Calculated properties

We ran r2SCAN+rVV10 on C12H23N2P [Cmc21] and found that its avg. Bader charge (C) is 0.04 e, its avg. Bader charge (H) is 0.04 e, its avg. Bader charge (P) is 1.52 e and its avg. Bader charge (N) is -1.48 e.
We ran DFT (r2SCAN) on Tb2Co3Si5 [Ibam] and found that its avg. Bader charge (Tb) is 1.56 e, its avg. Bader charge (Co) is -0.76 e and its avg. Bader charge (Si) is -0.17 e.